DFT results

- diamond cubic elemental silicon (Fd-3m), C interstitial paired with a F interstitial, charge 0, spin 1/2, about Cs symmetry, nucleus: Si with 4 Si at 2.32 to 2.36 Å, 3.29 Å from the atom with the most spin, mean of 2 alike: hybrid DFT (HSE06) (remark: sensitive to the k-mesh; the isotropic part lacks core polarization) ²⁹Si principal hyperfine coupling constant (smallest in magnitude) -25.3 MHz, middle principal silicon-29 HFC value by magnitude -26.0 MHz, silicon-29 hyperfine interaction along the principal axis of strongest coupling -39.0 MHz